DFT results

Co1 Ge4 Pd1 Y2 (Amm2) by DFT-r2SCAN => DOS at E$_F$ 0.38 per eV per atom
Ba1 Ru1 Sn3 (I4mm) by DFT-r2SCAN => DOS at E$_F$ 0.78 per eV per atom
B4 Fe2 Ir1 Rh2 Y2 (Fmmm) by DFT-r2SCAN => DOS at E$_F$ 0.38 per eV per atom
Cu1 Pd1 Rh1 Sb1 (F$\bar{4}$3m) by DFT-r2SCAN => DOS at E$_F$ 0.55 per eV per atom
Ag1 Ba1 Mg1 Sr1 (F$\bar{4}$3m) by DFT-r2SCAN => DOS at E$_F$ 0.91 per eV per atom
Ag3 Al2 Sr1 (Cmcm) by DFT-r2SCAN => DOS at E$_F$ 0.35 per eV per atom
Se2 Te1 (Cmmm) by r2SCAN+rVV10 => DOS at E$_F$ 0.16 per eV per atom
Al2 Sn2 Sr1 (I4/mmm) by DFT-r2SCAN => DOS at E$_F$ 0.33 per eV per atom
In5 Rh1 Tb1 (P4/mmm) by DFT-r2SCAN => DOS at E$_F$ 0.29 per eV per atom
Mg6AuSn2 (Immm) by DFT-r2SCAN => DOS at E$_F$ 0.41 per eV per atom
Cu2 Ni1 Te3 (P2$_1$/m) by r2SCAN+rVV10 => DOS at E$_F$ 0.65 per eV per atom
Hf1 Ru2 Sc1 (P4/mmm) by DFT-r2SCAN => DOS at E$_F$ 0.40 per eV per atom
Co1 Ru1 W1 (Ima2) by DFT-r2SCAN => DOS at E$_F$ 0.81 per eV per atom
Ac1 Eu1 Mg2 (P4/mmm) by DFT-r2SCAN => DOS at E$_F$ 0.71 per eV per atom
Ga5 P3 Te3 (Pmm2) by r2SCAN+rVV10 => DOS at E$_F$ 0.025 per eV per atom
Ga1 Mg3 Ni4 (I4/mmm) by DFT-r2SCAN => DOS at E$_F$ 0.45 per eV per atom